Calculated properties

## Ca2RuH6 in Fm-3m, No. 225, (111) slab, 8.2 Å thick layer
PBEsol results
E_surf: 0.6 J/m²

## VB in I41/amd
HSE06 results
theoretical band gap: 0.0 eV
measured: VB (Cmcm): band gap 0 eV (metallic, no gap)

## Nb4WMo5 in P4/mmm, neutral Nb-on-W antisite, 40-atom cell, from the pure elements
r²SCAN results
formation energy E_f: -0.2 eV

## AlB5P5As in Pm, neutral P vacancy (site 3 of 5), 24-atom cell, from the pure elements
LDA results
remark: doubtful: it includes the strain energy of another functional's geometry
formation energy E_f: 4.1 eV

## Sc2NiIn2Sn4 in Cmmm, No. 65, (100) slab, 6.3 Å thick layer
PBEsol results
theoretical band gap: 0.0 eV

## NaAcTe2 in R-3m
HSE06 results
theoretical band gap: 2.4 eV

## La6As2P3Se in P-1, No. 2
HSE12 results
density of states N(E) averaged over approximately E_F ± 0.4 eV: 0.176 states/eV per atom

## WAs2 in C2/m, Mn substituting for W, 1 in 12
PBEsol+DMFT results
largest long-lived d-shell local moment in the paramagnetic state: 2.604 μB
largest instantaneous d-shell moment m_inst: 3.025 μB